Q: What does r2SCAN, against HSE06's band edges give for Bi on Si's site in Be2Si2As3P (space group C2)?
A: The donor transition level below the conduction band minimum is 0.57 eV, the acceptor charge transition level referenced to the VBM is 1.50 eV, the ionization energy of the deepest defect level, measured from the nearer band edge is 0.57 eV, the defect-related photoluminescence (PL) peak energy is 0.89 eV and the classical capture barrier is 1.39 eV.

Q: What does r2SCAN, against HSE06's band edges give for the copper interstitial in Bi2O2(SO4) (space group C2/c, No. 15)?
A: The donor transition level below the conduction band minimum is 0.90 eV, the acceptor charge transition level referenced to the VBM is 3.14 eV and the ionization energy of the deepest defect level, measured from the nearer band edge is 1.27 eV.

Q: What does r2SCAN+rVV10, against HSE06's band edges give for iron replacing arsenic in AsS2 (space group P21, No. 4)?
A: The donor transition level below the conduction band minimum is 1.92 eV, the acceptor charge transition level referenced to the VBM is 1.35 eV and the ionization energy of the deepest defect level, measured from the nearer band edge is 0.70 eV.

Q: What does r2SCAN, against HSE06's band edges give for selenium replacing chlorine in La2NHCl2 (space group Ibam, No. 72)?
A: The donor transition level below the conduction band minimum is 2.29 eV, the acceptor charge transition level referenced to the VBM is 1.73 eV and the ionization energy of the deepest defect level, measured from the nearer band edge is 1.73 eV.